Calculated properties

With r2SCAN+rVV10, we obtain for Cu(001) on Ca-ended CaSnO3(010) (orthorhombic perovskite structure) a spacing of 2.21 Å. Calculations on orthorhombic perovskite-structured NaTaO3 (010) covered by Pd (001) with r2SCAN+rVV10 yield a spacing of 2.18 Å. Calculations on K(110) on NaTaO3(120) (orthorhombic perovskite structure) with r2SCAN+rVV10 yield a spacing of 1.54 Å. With r2SCAN+rVV10, we obtain for CuAl2-structured Ta2B (101) covered by TiN (001) a spacing of 1.98 Å. With r2SCAN+rVV10, we obtain for rock salt-structured NaCl (110) covered by Mg (0001) a spacing of 2.96 Å. With r2SCAN+rVV10, we obtain for B-type pentoxide-structured Ta2O5 (111) covered by CuPd (110) a spacing of 1.79 Å. With r2SCAN+rVV10, we obtain for rock salt-structured LiF (001) covered by Mo (110) a spacing of 2.67 Å. With r2SCAN+rVV10, we obtain for rock salt-structured KCl (110) covered by Be (0001) a spacing of 2.72 Å.